First-principles data

1. triclinic HfZr₃O₈ (001) (P1, triclinic): r²SCAN+rVV10 E_surf 1.86 J/m^2
2. rhombohedral Sr₂Zn₇ (0001) (R3̄m, rhombohedral): r2SCAN E_surf 0.60 J/m^2
3. monoclinic Sr₂AgIn₃ (312̄) (Cm, monoclinic): r2SCAN E_surf 0.65 J/m^2
4. ZrW7 (P4/mmm), (312) surface: r²SCAN+rVV10 E_surf 3.77 J/m^2
5. trigonal CaAg₂Te₂ (101̄2) (P3̄m1, trigonal): r2SCAN E_surf 0.31 J/m^2
6. orthorhombic MgZn₃O₄ (230) (Pmn2₁, orthorhombic): r²SCAN+rVV10 E_surf 1.42 J/m^2
7. orthorhombic Fe₂Ir (131) (Cmcm, orthorhombic): r2SCAN E_surf 2.48 J/m^2
8. orthorhombic CaNiGe₂ (131) (Cmcm, orthorhombic), no spin: r2SCAN E_surf 0.97 J/m^2
9. tetragonal ZnScGaO₄ (111) (P4₃22, tetragonal): r²SCAN+rVV10 E_surf 1.66 J/m^2
10. orthorhombic In₃VO₇ (110) (Cmcm, orthorhombic): r2SCAN E_surf 0.88 J/m^2
11. rhombohedral CdInSbTe (101̄4) (R3m, rhombohedral): r2SCAN E_surf 0.46 J/m^2
12. cubic In₃AlSb₄ (210) (P4̄3m, cubic): r²SCAN+rVV10 E_surf 0.74 J/m^2
13. monoclinic Cu₂HgGeTeSe₃ (001) (Cm, monoclinic): r2SCAN E_surf 0.30 J/m^2
14. tetragonal Ga₂SiTe (112) (I4̄2d, tetragonal): r²SCAN+rVV10 (remark: may be polar) E_surf 0.91 J/m^2
15. MgCdSi2P4 (I-4), (103) surface: r2SCAN (remark: may be polar) E_surf 1.01 J/m^2
16. rhombohedral ZnMnTi₂O₆ (0001) (R3, rhombohedral): r2SCAN E_surf 0.81 J/m^2